lead iodide (PbI2) in P21/c / r²SCAN+rVV10 / net magnetic moment 0.00 μB per atom
Lu2ZrSb2 in P4/nmm / r²SCAN+rVV10 / formation energy -1.00 eV per atom
LiMgPd2Sb2 in P-4m2 / r²SCAN / density 6.68 g/cm³ / energy above competing phases 25 meV/atom / cohesive energy 3.38 eV/atom / states at Fermi level 0.46 per eV per atom
Mo2SbS2 in P21/m / r²SCAN+rVV10 / net magnetic moment 0.00 μB per atom
magnesium germanide (Mg2Ge) in P63/mmc / GGA-PBEsol / calculated band gap 0.00 eV [experimental value: Mg2Ge (cubic, Fm-3m): band gap = 0.55 eV]
LiHF2 in Pnnm / r²SCAN / formation energy -2.45 eV per atom [experimental value: LiHF2 (R-3m): formation enthalpy = -938.05 kJ/mol]
ZrTi4C2N3 in R-3m / GGA-PBEsol / density 5.76 g/cm³ / states at Fermi level 0.33 per eV per atom
scandium titanium boride (ScTi2B6) in P6/mmm / r²SCAN / density 4.22 g/cm³ / energy above competing phases -2 meV/atom / cohesive energy 6.66 eV/atom / states at Fermi level 0.18 per eV per atom